## Mg(VO)₄(PO₄)₄ in P1
HSE results
theoretical direct band gap: 2.29 eV

## Rb₂CoI₄ in P2₁/m
r2SCAN+U+rVV10 results
theoretical direct band gap: 2.61 eV
theoretical SOC-corrected band gap: 2.40 eV

## LaBiO4 in C2/c
HSE results
theoretical direct band gap: 2.47 eV
theoretical SOC-corrected band gap: 2.49 eV
theoretical lowest direct energy gap with spin–orbit effects: 2.49 eV

## CaCrF6 in R-3
GW (G0W0@r2SCAN) results
theoretical direct band gap: 3.82 eV
theoretical SOC-corrected band gap: 3.70 eV
VBM splitting between the two spin channels: 2.44 eV
CBM splitting between the two spin channels: 1.38 eV
Z_VBM: 0.71
QP weight at the CBM: 0.71

## RbBO₂ in R3̄c
GW (G0W0@r2SCAN) results
theoretical direct band gap: 7.31 eV
Z_VBM: 0.80
QP weight at the CBM: 0.88
theoretical SOC-corrected band gap: 7.31 eV
theoretical lowest direct energy gap with spin–orbit effects: 7.31 eV

## Tl₂CeBr₆ in R3̄
HSE results
theoretical direct band gap: 2.38 eV
theoretical SOC-corrected band gap: 2.24 eV
theoretical lowest direct energy gap with spin–orbit effects: 2.25 eV

## CmCl₅ in P1̄
HSE results
theoretical direct band gap: 4.48 eV
theoretical SOC-corrected band gap: 4.35 eV

## Li₂TlTmCl₆ in R3̄
HSE results
remark: 4f levels left out
theoretical direct band gap: 5.87 eV

## CaLaCrVO₆ in Pc
HSE results
theoretical direct band gap: 2.81 eV

## C₁₈H₁₂Br₅Fe₂N₆S₆ in R3
HSE results
theoretical direct band gap: 2.41 eV

## Ag₂RuF₆ in P4/mnc
HSE results
theoretical direct band gap: 2.53 eV

## K₂Sc₂Bi₂O in I4/mmm
HSE results
theoretical direct band gap: 0.22 eV
theoretical SOC-corrected band gap: 0.26 eV
theoretical lowest direct energy gap with spin–orbit effects: 0.29 eV

## chalcopyrite LiGaTe₂ in I4̄2d
HSE results
theoretical direct band gap: 2.64 eV
theoretical SOC-corrected band gap: 2.24 eV
theoretical lowest direct energy gap with spin–orbit effects: 2.37 eV
experiment: band gap = 2.31 eV (chalcopyrite)

## NaLi₃Pa₂Te₆ in C2/m
HSE results
theoretical direct band gap: 1.47 eV

## Na₃Ce₂VSe₆ in C2/m
HSE results
theoretical direct band gap: 1.79 eV

## Tl3DySc2S6 in C2/m
HSE results
remark: 4f levels left out
theoretical direct band gap: 2.24 eV
theoretical SOC-corrected band gap: 1.44 eV
theoretical lowest direct energy gap with spin–orbit effects: 2.06 eV

## Sr₂CoWO₆ in P1̄
GW (G0W0@r2SCAN) results
theoretical direct band gap: 2.31 eV
theoretical SOC-corrected band gap: 1.98 eV
Z_VBM: 0.62
QP weight at the CBM: 0.67

## YClF₂ in Cmcm
r²SCAN results
theoretical direct band gap: 5.71 eV

## Rb4Cd2PbSn in Amm2
HSE results
theoretical direct band gap: 0.65 eV
theoretical SOC-corrected band gap: 0.45 eV
theoretical lowest direct energy gap with spin–orbit effects: 0.63 eV

## C₁₀H₈Cl₂CuN₂ in P1̄
HSE results
theoretical direct band gap: 3.27 eV

## TlZnAsSe₃ in P2₁/m
r2SCAN+rVV10 results
theoretical direct band gap: 1.16 eV
theoretical SOC-corrected band gap: 1.07 eV

## CaYbAsBr in R3m
HSE results
theoretical direct band gap: 1.55 eV
theoretical SOC-corrected band gap: 0.92 eV
theoretical lowest direct energy gap with spin–orbit effects: 1.01 eV

## LaCu₃Co₄O₁₂ in Im3̄
r2SCAN+U results
theoretical direct band gap: 0.81 eV

## Sr₃Fe₂TeO₉ in P3̄m1
HSE results
theoretical direct band gap: 4.11 eV
theoretical SOC-corrected band gap: 4.03 eV

## C9H8OS in P212121
HSE results
theoretical direct band gap: 4.13 eV
theoretical SOC-corrected band gap: 4.10 eV

## FrVP₂S₇ in C2
r2SCAN+rVV10 results
theoretical direct band gap: 0.86 eV
theoretical SOC-corrected band gap: 0.85 eV

## Rb₃NaAu₂P₂ in Pm
HSE results
theoretical direct band gap: 1.41 eV
theoretical SOC-corrected band gap: 1.27 eV
theoretical lowest direct energy gap with spin–orbit effects: 1.35 eV

## chalcopyrite BeGeP₂
HSE results
theoretical direct band gap: 1.92 eV
theoretical SOC-corrected band gap: 1.58 eV

## Sm₂O₃ in C2/m
HSE results
remark: 4f levels left out
theoretical direct band gap: 5.41 eV
experiment: Sm2O3 (B-form, C2/m): optical gap = 5.04 eV (film, 298 K, UV absorption edge)

## La₂OSeF₂ in R3̄m
GW (G0W0@r2SCAN) results
theoretical direct band gap: 5.52 eV
Z_VBM: 0.79
QP weight at the CBM: 0.81
theoretical SOC-corrected band gap: 4.36 eV
theoretical lowest direct energy gap with spin–orbit effects: 5.40 eV

## K6AuH2F3 in C2/m
HSE results
theoretical direct band gap: 3.55 eV
theoretical SOC-corrected band gap: 3.35 eV
theoretical lowest direct energy gap with spin–orbit effects: 3.42 eV

## Ga₂TeSe₂ in I4₁md
GW (G0W0@r2SCAN) results
theoretical direct band gap: 3.12 eV
Z_VBM: 0.77
QP weight at the CBM: 0.80
theoretical SOC-corrected band gap: 2.82 eV
theoretical lowest direct energy gap with spin–orbit effects: 2.92 eV